r2SCAN+rVV10 with HSE06 band edges gives a Cu vacancy defect in La3Cu3Bi4 intermetallic [I-43d] (in the growth that favours it most) a defect formation energy with E_F halfway between the VBM and CBM of 0.06 eV.